r²SCAN with semicore states predicts that an O atom (bonded to 1 Ga and 2 Zn at 1.79 to 1.96 Å) in underdense amorphous InGaZnO4 of density 5.24 g/cm³ (quenched structure 1, no defects) (remark: such values missed their lab check; a learned potential made the glass; the sign means little, as η is near 1) has a ¹⁷O quadrupole coupling constant (C_Q) of 4.74 MHz.